r²SCAN+rVV10 on rescaled r²SCAN geometries run on NiSi2 in Fm-3m, interstitial H, under 1 bar of H2, if no compound forms (remark: not checked against measurements) finished: base-10 logarithm of the solid solubility of hydrogen at 100 °C in atoms per matrix atom = -25.7, base-10 logarithm of the solid solubility of hydrogen at 400 °C in atoms per matrix atom = -15.8, base-10 logarithm of the solid solubility of hydrogen at 800 °C in atoms per matrix atom = -10.9